With r2SCAN, we obtain for the (010) facet of HfTaB₃ (Cmcm, orthorhombic) a specific surface energy of 4.0 J m-2.